{"compound": "NaLi2F3", "space_group": "P2/m, #10", "method": "DFT-PBE", "remark": "doubtful", "direction-averaged hole mass m_h (harmonic mean) [m0]": 2.623}
{"compound": "Ir3Pt", "space_group": "Cmmm, #65", "system": "[100] axis strained uniaxially by +1.6%", "method": "DFT-PBE", "lattice parameter a [Å]": 5.585, "b lattice parameter [Å]": 7.736, "unit-cell parameter c [Å]": 2.757, "calculated density [g/cm3]": 21.52, "mean nearest-neighbour (NN) spacing [Å]": 2.755, "shortest Ir–neighbor distance in the first coordination shell [Å]": 2.755}
{"compound": "LuNi2P2C", "space_group": "I4/mmm, #139", "method": "PW91", "remark": "doubtful: it includes the strain energy of another functional's geometry", "formation energy from the elements [eV per atom]": -0.50}
{"compound": "ZnAg2Sn", "space_group": "Fm-3m, #225", "method": "DFT-PBEsol", "formation energy from the elements [eV per atom]": 0.09}
{"compound": "Zn6B2C3O3", "space_group": "Pmm2, #25", "method": "DFT-PBE", "mean atomic volume [Å³ per atom]": 11.8}
{"compound": "TaSbO5", "space_group": "I4mm, #107", "system": "pressure: 6 GPa", "method": "MACE-MPA-0 (machine-learned potential)", "mean atomic volume [Å³ per atom]": 18.0}
{"compound": "Sn2GeSi5", "space_group": "Cm, #8", "method": "GFN1-xTB (tight binding)", "mean atomic volume [Å³ per atom]": 24.3}
{"compound": "HfTa5C6", "space_group": "P-3m1, #164", "method": "DFT-PBE", "computed electronic band gap [eV]": 0.00}